Formula; Symmetry; System; Functional; Remark; Result
dissociation of adsorbed N2O into adsorbed N2 and O on N(CH3)2-precovered Mo(110) (4.5 N(CH3)2 per nm²); -; slab area 1.12 × 10⁻¹⁴ cm² per cell; harmonic transition-state theory on rev-vdW-DF2; "this method missed its lab check on clean surfaces' barriers; the barrier may be far too high, as the path may not begin at the reactant's lowest pose; the barrier may be far too high, as the top wasn't joined to the reactant; no saddle, as the path falls straight to the products"; log10 of the backward rate constant in site⁻¹ s⁻¹ at 300 °C and unit coverages -20.0
cleavage of Si2H6* into SiH3SiH2* and H* on the (111) face of rhodium predosed with 2.5 Me-amd per square nanometre; -; 1.57 nm² cell, Me-amd: N,N'-dimethylacetamidinate; harmonic transition-state theory on rev-vdW-DF2; "this method missed its lab check on clean surfaces' barriers; an adsorbate has partly split; the saddle has no imaginary mode on a rigid slab; the saddle is mainly another motion than the bond's breaking; further bonds break past the saddle"; log10 of the backward rate constant in site⁻¹ s⁻¹ at 300 °C and unit coverages -26.1
diamond(111), with one H on each top C atom, after adsorbing 2.3 O per nm²; -; reaction H2O(g) → O(surface) + H2(g), periodic surface cell, 0.88 nm² in area; rev-vdW-DF2//r²SCAN+rVV10; r2SCAN+rVV10 missed its lab check on metals; average reaction energy from zero to this coverage 0.74 eV
gallium zinc oxide (amorphous, 1 Ga per 2 Zn); -; "Zn atom (neighbours O at 1.79, 1.84 and 1.98 Å; nearest metal Zn at 2.79 Å; 2.36 Å from the defect) at an O vacancy (charge +2; the missing O was bonded to 4 Zn; nearest metals Zn at 2.4 Å, Zn at 2.5 Å, Zn at 2.7 Å, Zn at 2.8 Å and Zn at 3.2 Å)"; DFT-r2SCAN; "not checked against measurements; a learned potential made the glass; without the cell's charged background, about 0.2 eV higher per unit of positive charge; with the core hole its sign may differ"; "initial-state Zn 1s core-level binding energy shift relative to the Zn average in the defect-free film 1.22 eV; initial-state ΔBE(Zn 1s) vs. the same atom without the defect 1.19 eV"
gaseous Ti(OiPr)4; -; name: tetraisopropoxotitanium (TTIP); G0W0@ωB97X-D3(BJ)//ωB97X-D3(BJ); not checked against measurements; "binding energy of occupied level 7 counted down from the HOMO, degenerate levels counted once 12.8 eV; binding energy of occupied level 8 counted down from the HOMO, degenerate levels counted once 13.3 eV; binding energy of occupied level 9 counted down from the HOMO, degenerate levels counted once 13.6 eV; binding energy of occupied level 10 counted down from the HOMO, degenerate levels counted once 13.6 eV; binding energy of occupied level 11 counted down from the HOMO, degenerate levels counted once 13.6 eV; binding energy of occupied level 12 counted down from the HOMO, degenerate levels counted once 13.9 eV"
SiHCl3* → SiHCl2* + Cl* on NiSi2(111), Si-terminated, 7.8 CO nm⁻² precoverage; -; slab area 1.15 × 10⁻¹⁴ cm² per cell; rev-vdW-DF2; "this method missed its lab check on clean surfaces' barriers; the layer has a lower arrangement that the search missed; the surface itself rearranges; counts from the reactant's rearranged layer; the top may be too high, as its layer is in a higher form than the reactant's; the layer is metastable; the barrier may be too low, as DFT didn't follow the whole path"; transition-state energy relative to the gas-phase reactant 1.73 eV
wet-etch step in which HCl in water breaks the Al-O bond of the Al2O3 cluster model Al(OH)F(H2O)-OAl(OH)2(H2O); -; route starting with metal binding of the new group, in 1 M pre-associated etchant with 3 extra explicit solvent waters; ωB97M-V/SMD//B3LYP-D4; "this method missed its lab check; the metal has fewer neighbors than in many solids, so may react far more easily than its film; the metal may hold too few waters; ωB97M-V's barriers on metals are below measured ones; forms with a further bridge, which can be much lower, were left out"; "Gibbs free energy of activation ΔG‡ at 25 °C for the greatest climb from the reactants or any previously reached minimum 63.0 kJ mol⁻¹; log10 k (Eyring, per bond, k in s⁻¹, 25 °C, 1 M preassociated etchant) 1.8"
HfZrO4; No. 7; carbon-silicon pair (C_{O}–Si_{Hf}), polar orthorhombic phase, Hf and Zr in alternate (001) planes, charge +1, spin 1/2, on the O site with 2 Hf and 1 Zr at a mean 2.11 Å, about C1 symmetry, nucleus: O with 1 C at 1.44 Å, 1 Hf at 2.13 Å and 2 Zr at 2.26 to 2.87 Å, 1.44 Å from the atom with the most spin; DD-PBE0 on HSE06 geometries; -; "¹⁷O isotropic hyperfine coupling constant -6.09 MHz; axial component of the ¹⁷O hyperfine tensor, (A∥ − A_iso)/2 -13.3 MHz; nuclear quadrupole coupling constant of ¹⁷O -7.63 MHz; net spin within the atom's Voronoi cell 0.077 electrons"
reaction Co(CO)3(NO)(g) + 2 SiCl4(g) + 5 H2(g) → CoSi2(s) + 3 CO(g) + 1/2 N2(g) + 8 HCl(g) + H2O(g); -; -; rev-vdW-DF2; this method missed its lab check, putting depositions too far uphill; "reaction energy (electronic) 5.01 eV; ΔG_rxn (200 °C, each gas at 1 bar) 1.72 eV; ΔG_rxn (300 °C, each gas at 1 bar) 1.04 eV; ΔG_rxn (400 °C, each gas at 1 bar) 0.36 eV"
GaN(10-10), with one NH2 on each top Ga and one H on each top N; -; reaction N-H* + WF6 → N-WF5* + HF (first ligand exchange), 0.99 nm² cell; r²SCAN+rVV10; "not checked against measurements; other bonds change too"; "overall reaction energy ΔE (isolated reactants → isolated products) -1.12 eV; energy of the adsorbed products relative to the separated reactants, prior to desorption -1.74 eV; desorption energy of the gas-phase product 0.62 eV"
gallium zinc oxide (amorphous, 2 Ga per 1 Zn); -; "O atom (of a hydroxyl; neighbours Ga at 1.84 Å (which has 4 O), Zn at 2.00 Å (4 O); H at 0.973 Å; 0.97 Å from the defect) at interstitial H (charge +1; as a hydroxyl; nearest metals Ga at 2.5 Å, Zn at 2.6 Å, Ga at 3.2 Å, Zn at 3.3 Å and Ga at 3.3 Å)"; LAK with a full core hole on r²SCAN geometries; "such values missed their lab check; a learned potential made the glass; includes a lasting rearrangement of the glass"; "oxygen K-edge absorption threshold shift ΔE relative to the same atom in the absence of the defect 1.22 eV; O K-edge XAS centroid shift vs. the same atom in the defect-free structure 0.79 eV"
amorphous SiO2 with 4.1 OH/nm²; -; "band of the Si-O stretch of OH bonded to Si (the higher in wavenumber of 2 such; one mode per cell) at the reacting site before the step O-H* + O-HfI3* → (O)2HfI2* + HI (earlier: HfI4 binds at O-H and loses I as HI), computational cell 1.5 nm² in area"; r²SCAN+rVV10; "such values missed their lab check in r2SCAN+rVV10; one small patch, and a learned potential made the glass"; "harmonic wavenumber 1046 cm^-1; harmonic wavenumber after deuteration (H → D) 1015 cm^-1"